Computed values

an O vacancy with added F near the interface of amorphous HfO2 on amorphous InGaZn4O7, 1.8 Å into the amorphous HfO2 from interface 1 | HSE06 (remark: one site in one model; the defect moves or rebonds away from this site; a lower structure may be missing; not checked against measurements) | F binding energy relative to interstitial F 4.1 Å into a-HfO$_{2}$, positive if bound, E$_{F}$ at the VBM of a-InGaZn$_{4}$O$_{7}$ 0.04 eV | binding energy versus interstitial F 4.1 Å into amorphous HfO$_{2}$, positive if bound, E$_{F}$ at the center of the a-InGaZn$_{4}$O$_{7}$ band gap 0.04 eV